First-principles data

The (100) surface of Ca3Al2Si2 (Immm) (10.2 Å film) was studied in PBEsol, where its work function equals 3.88 eV.
Within HISS, Fe3 Mn1 Ni3 Pt1(100) surface (Imm2, No. 44) (slab thickness = 8.9 Å) is found to have a work function of 4.13 eV.
Within r2SCAN, the (11-20) surface of V4AuC2S (P-6m2) (6.0 Å film) is found to have a work function of 4.32 eV.
A (110)-oriented film of Au2 Mg1 Sc1 (thickness ≈ 9 Å) was studied in HSE06, where its work function equals 3.74 eV.